First-principles data

| formula | symmetry | case | theory | theoretical band gap [eV] |
|---|---|---|---|---|
| SnPtS2Te2 | P3m1, trigonal | - | optPBE-vdW | 0.00 |
| Zn4AuZr | P6/mmm, hexagonal | +1.6% biaxial strain in the (11-20) plane, other dimensions held | HSE12s+SOC | 0.00 |
| ZnRb4Sb2 | R-3m, rhombohedral | - | HSE06 hybrid DFT | 1.33 |
| Co5Cu | P-62m, hexagonal | - | r²SCAN+SOC | 0.00 |